DFT results

| Compound | Symmetry | System | Theory | Remark | Result |
|---|---|---|---|---|---|
| gas-phase dissociative electron attachment e⁻ + Ni(MeCp)F → Ni(MeCp) + F⁻ | - | - | r²SCAN-D4//ωB97X-D3(BJ) | not checked against measurements | thermochemical threshold energy at 0 K 2.31 eV |
| gaseous GaMe3(NH3) | - | - | PBE0-D3(BJ) | - | Ga-C distance (centre to ligand) 1.983 Å; Ga-N distance (centre to ligand) 2.189 Å; intrinsic atomic orbital charge on the central Ga 0.85 e; Bader charge on the central Ga 1.37 e |
| C2H5/Mo(110) | - | - | optB88-vdW//rev-vdW-DF2 | the same calculation in rev-vdW-DF2 missed its lab check | formation energy (against CH4(g) and H2(g)) 0.49 eV |
| gallium arsenide | F-43m, cubic | [100] compression with full transverse and shear relaxation | HSE06 on r²SCAN geometries | on a coarse k-mesh that may miss the band edges | band gap (at r2SCAN's highest stress) 0.00 eV |
| the aqueous conversion of [Ba(HPO4)(H2O)8] (capped square antiprismatic, singlet, ligand bound by 1 phosphoryl O, protonated at phosphoryl O) to [Ba(HPO4)(H2O)6] (dodecahedral, singlet, ligand bound by 1 phosphoryl O and 1 phosphoryl OH, protonated at coordinated phosphoryl O) | - | balanced by liquid water; ligand, in any protonation state: phosphate | LC-ωPBE-D3(BJ)/SMD//B3LYP-D4 with no outer waters | not checked against measurements | standard Gibbs energy change at 25 °C 1.6 kJ/mol |
| InGaZnO4 (amorphous) | - | O atom (bonded to 1 Ga and 2 Zn; 3.58 Å from the defect) at interstitial H (charge +1; as a hydroxyl; nearest metals In at 2.5 Å, Ga at 2.6 Å, Ga at 2.7 Å, Zn at 2.7 Å and In at 3.0 Å) | r2SCAN | not checked against measurements; a learned potential made the glass; without the cell's charged background, about 0.2 eV higher per unit of positive charge; with the core hole its sign may differ | initial-state O 1s binding-energy shift (relative to its element's mean in the defect-free film) -0.12 eV; initial-state O 1s binding-energy shift (relative to the same atom without the defect) 0.26 eV |
| OSG (SiCOH) with one methyl group per three Si atoms (modeled as Si30C10O55H30) | - | reaction Si-CH3 + H2O → Si-OH + CH4 of one molecule with one Si-CH3 bond, single site chosen for a low-energy transition state: bond length 1.83 Å, Si under attack with 3 O and 1 C neighbors, departing C with 3 H and 1 Si neighbors and angles to the bond of 109°, 111° and 113° | PBE0-D3(BJ) on r²SCAN+rVV10 geometries | not checked against measurements; the glass is a bond-switching model | energy of the molecule beside the bond before it reacts (relative to the free gas and the empty glass) -0.30 eV |
| amorphous multicomponent oxide with In, Ga and Zn cations in a mole ratio of 2:1:3 | - | O atom (bonded to 2 In, 1 Ga and 1 Zn; 2.85 Å from the defect) at an O vacancy holding two H (charge +2; as one H on metal and a hydroxyl; the missing O was bonded to 1 In and 3 Zn; nearest metals Zn at 1.7 Å, Zn at 2.2 Å, Zn at 2.2 Å, In at 2.5 Å and Zn at 3.0 Å) | r2SCAN | not checked against measurements; a learned potential made the glass; without the cell's charged background, about 0.2 eV higher per unit of positive charge; with the core hole its sign may differ | initial-state O 1s binding-energy shift (relative to its element's mean in the defect-free film) 0.69 eV; initial-state O 1s binding-energy shift (relative to the same atom without the defect) -0.09 eV |
| halite-type AlN with lutetium replacing 8.33% of the host cations | - | zero external stress, random alloy modelled by one Al44Lu4N48 SQS | PBEsol | not checked against measurements | lattice constant a 4.121 Å |
| intermediate in the aqueous cleavage of the Si-N bond of Si(OH)3-N(SiH3)2 (a cluster model of silicon nitride) by OH⁻ with N(CH3)4⁺ | - | 3 further explicit waters, etchant at 1 mol/L, its parts already together, associative path; at this point: adduct | B3LYP-D4/C-PCM | - | Si-N distance (bond to the leaving group) 1.773 Å |
| monoclinic HfO2 | P21/c | P on Hf's site, charge -1 | r2SCAN | such values missed their lab check | initial-state O 1s binding-energy shift from the perfect crystal (one atom 1.6 Å from the defect's centre) 0.70 eV; initial-state O 1s binding-energy shift from the perfect crystal (mean over 2 atoms 1.7 Å from the defect's centre) 0.76 eV; initial-state O 1s binding-energy shift from the perfect crystal (one atom 2.7 Å from the defect's centre) -0.80 eV; initial-state O 1s binding-energy shift from the perfect crystal (one atom 2.8 Å from the defect's centre, the lower in value of 2 sorts there) -0.92 eV; initial-state O 1s binding-energy shift from the perfect crystal (mean over 2 atoms 2.8 Å from the defect's centre, the higher in value of 2 sorts there) -0.78 eV; initial-state O 1s binding-energy shift from the perfect crystal (one atom 3.3 Å from the defect's centre) -0.07 eV |
| reactant-side complex (gas-phase ligand exchange, IrCl(CO)3 + AlH3 → IrH(CO)3 + AlH2Cl) | - | S = 0 | ωB97M-V//ωB97X-D3(BJ) | not checked against measurements | enthalpy at 298 K relative to the separated reactants -48.4 kJ/mol |
| wurtzite GaN with Mg on 4.17% of the cation sites and Zr on 4.17% of the cation sites | - | stress-free, one quasi-random Ga44Mg2Zr2N48 cell | r²SCAN+rVV10 | this method missed its lab check | optical permittivity perpendicular to c 5.47; optical permittivity along c 5.65 |
| Al(111)-supported Ta5 cluster | - | minimum-energy configuration found, non-reacted with the surface | r²SCAN+rVV10 | this method missed its lab check; a larger cell may hold a lower, longer shape; rests on an intact structure that is metastable against reacting with the surface | binding energy per atom against isolated adatoms (positive if bound) 1.99 eV; energy to detach one atom as an isolated adatom 2.39 eV; energy per atom relative to the bulk metal 2.02 eV; binding energy per atom against free atoms (positive if bound) 6.28 eV |
| Ru in place of one Si atom 1.9 Å below the Si-terminated PtSi(011) surface | - | axes b < a < c, Ru relaxes off the site | RPBE on rescaled rev-vdW-DF2 geometries | the same calculation in rev-vdW-DF2 missed its lab check on pure metals; a whole plane shifted sideways, so it may depend on the slab's size; metastable, as a structure with a displaced host atom lies lower | substitution energy (Ru taken from solid Ru, Si returned to solid Si) 1.97 eV; segregation energy (from the like site 5.1 Å deep, negative if this site is favored) -0.36 eV |
| amorphous In-Ga-Zn oxide (In:Ga:Zn = 2:1:1) | - | O atom (bonded to 3 In and 1 Zn; 2.76 Å from the defect) at interstitial H (charge -1; as a hydroxyl; nearest metals In at 2.5 Å, In at 2.7 Å, Zn at 2.7 Å, In at 2.8 Å and Ga at 3.0 Å) | r2SCAN | not checked against measurements; a learned potential made the glass; metals trap two of the electrons, and in HSE06 such forms are almost never as stable as charge +1; includes a lasting rearrangement of the glass; without the cell's charged background, about 0.2 eV higher per unit of positive charge; with the core hole its sign may differ | initial-state O 1s binding-energy shift (relative to its element's mean in the defect-free film) 0.24 eV; initial-state O 1s binding-energy shift (relative to the same atom without the defect) 0.36 eV |
| tetragonal (P42/nmc) HfO2 with Ga on 18.8% of the cation sites and compensating vacancies on 4.69% of the O sites | - | stress-free, one quasi-random Hf26Ga6O61 cell | LDA | not checked against measurements; the tetragonal cell is distorted, and is tetragonal only on average | mean optical permittivity 4.91 |
| reaction AlH(N(CH3)2)2* → AlH(N(CH3)2)* + N(CH3)2* on Al/Sc-terminated Al3Sc(111) | - | - | rev-vdW-DF2 | this method missed its lab check | activation barrier from the adsorbed reactant 0.73 eV; energy of the transition state relative to the gas-phase reactant -1.38 eV |
| diniobium nitride | P-31m, trigonal | vacancy-mediated molybdenum diffusion, Nb sublattice, paired with V_Nb, rich limits at the elemental references or the onset of spontaneous vacancy formation, other compounds not considered | r2SCAN | this method missed its lab check; a lower path may be missing; diffusion in real samples may be far faster | activation energy of diffusion with equilibrium vacancies (Nb-rich) 5.97 eV; activation energy of diffusion with equilibrium vacancies (N-rich) 4.39 eV |
| OH-covered a-SiO2 with 4.1 OH nm⁻² | - | reaction O-H* + O-Zr(NMe2)3* → (O)2Zr(NMe2)2* + HNMe2 (later ligand exchange; following O-H* + Zr(NMe2)4 → O-Zr(NMe2)3* + HNMe2; the grafted Zr is bonded to one O of the surface), 1.45 nm² surface cell | ωB97M-V//r²SCAN+rVV10 | not checked against measurements; may be largely strain; one patch of a glass that a learned potential made; other bonds change too | reaction energy (to the separated products) -1.20 eV; reaction energy (to the adsorbed products, before desorption) -1.86 eV; desorption energy of the gaseous product 0.66 eV |
| cleavage of free PO2F⁺ into POF and O with the charge retained on the O fragment | - | - | ωB97M-V//ωB97X-D3(BJ) | not checked against measurements | dissociation energy at 0 K 5.65 eV |
| polar orthorhombic (Pca21) ZrO2 with Al on 6.25% of the cation sites and Ta on 6.25% of the cation sites | - | (001) film at 0% biaxial strain, one quasi-random Zr28Al2Ta2O64 cell | r²SCAN+rVV10 | - | density 6.196 g/cm³; effective polar phonon frequency 300 cm-1 |
| gaseous ZrCl3(NMe2)⁻ | - | doublet, anion of: trichloro(dimethylamido)zirconium | ωB97X-D3(BJ) | - | Hirshfeld charge on the Zr atom 0.37 e; Hirshfeld charge on each Cl atom -0.36 e; Hirshfeld charge on the dimethylamido ligand -0.27 e; Hirshfeld spin population on the Zr atom 0.82; Hirshfeld spin population on each Cl atom 0.04; Hirshfeld spin population on the dimethylamido ligand 0.06 |
| bare TiN(100) | - | reaction HfCp2Cl2 → C10H9Cl2Hf* + H* (by C-H scission, with the H going to the surface's N; HfCp2Cl2 = dichlorobis(cyclopentadienyl)hafnium), 1.16 nm² cell | r²SCAN+rVV10 | not checked against measurements | reaction energy (from the separated reactants to the adsorbed products) -0.80 eV |
| SiHF2(a) → SiF2(a) + H(a) on the Si-terminated (112) face of the tetragonal polymorph of MoSi2 | - | - | r²SCAN+rVV10//rev-vdW-DF2 | the same calculation in rev-vdW-DF2 missed its lab check; no saddle, as the path falls straight to the products | energy of the proposed path's top above the adsorbed reactant 0.35 eV |
| homogeneous gas-phase protolytic reaction between Al(CH3)2Cl and HCl producing Al(CH3)Cl2 and CH4 | - | - | PBE0-D3(BJ)//ωB97X-D3(BJ) | the same calculation in ωB97M-V missed its lab check on activation energies | activation enthalpy at 298 K (from separated reactants, singlet path) -8.0 kJ/mol |
| Al site occupied by Ti in a stack of amorphous Al2O3 between two TiN(001) contacts | - | site 2.0 Å from the electrode's outer plane (interface 1), 4 O neighbours, 8.6×10¹³ /cm² | r2SCAN | one site in one model; the defect moves or rebonds away from this site | number of Bader electrons that the electrode gains from the defect 0.02; length of the Ti atom's shortest bond, to O 1.91 Å; Bader charge of the Ti atom 2.00 e |
| free-standing (100) slab of monoclinic (P21/c) Hf0.5Zr0.5O2 with 12 cation layers | - | Hf and Zr ordered on alternating planes, unpassivated | r²SCAN+rVV10 | not checked against measurements | effective coordination number in cation layer 1 (counted from the surface, mean of both faces) 5.2; effective coordination number in cation layer 2 (counted from the surface, mean of both faces) 6.7; effective coordination number in cation layer 3 (counted from the surface, mean of both faces) 6.8; effective coordination number in cation layer 4 (counted from the surface, mean of both faces) 6.8; effective coordination number in cation layer 5 (counted from the surface, mean of both faces) 6.8; effective coordination number in cation layer 6 (counted from the surface, mean of both faces) 6.8 |
| gaseous B(O)H | - | name: hydridooxoboron | ωB97X-D3(BJ) | - | harmonic wavenumber (mode 1 of 4 in ascending order) 789 cm-1; harmonic wavenumber (mode 2 of 4 in ascending order) 790 cm-1; harmonic wavenumber (mode 3 of 4 in ascending order) 1886 cm-1; harmonic wavenumber (mode 4 of 4 in ascending order) 2899 cm-1 |
| clean NiSi(010) slab (Miller indices referred to the Pnma cell with b shortest) | - | surface Ni atom (bonded to 4 Si, and to Cl of the adsorbate; 0.2 Å above the adsorbate-free surface's top heavy atom) beside reacted SiMeCl3 (split into CH3Cl2Si (on Ni and Si) and Cl (on Si)), areal coverage of 0.89 per square nanometer | PBEsol ΔSCF on r²SCAN+rVV10 geometries | its lab check passed, but had no case like this; the thin slab distorts; the surface is metastable, as it has a lower form; other products may be lower | core-level Ni 2p3/2 binding-energy shift (relative to the substrate's own line) -0.86 eV |
| [Zn(NH2OH)(OH)(H2O)4]+ (solvent: water) | - | octahedral, singlet, ligand bound by 1 amine N, protonated at O on N; ligand, in any protonation state: hydroxylamine | ωB97M-V/SMD//B3LYP-D4 with no outer waters | - | HOMO energy -9.963 eV; LUMO energy (may be a diffuse state) 0.497 eV; continuum solvation energy -357.1 kJ/mol; dipole moment (about the center of mass) 11.58 D |
| niobium trialuminide | I4/mmm, tetragonal | Al_Nb-V_Nb pair, Strukturbericht D0_22 | r2SCAN | not checked against measurements | migration volume (along c) 5.9 Å³; Vineyard attempt frequency (along c) 1100 THz; magnitude of the saddle's imaginary frequency (along c) 3.5 THz |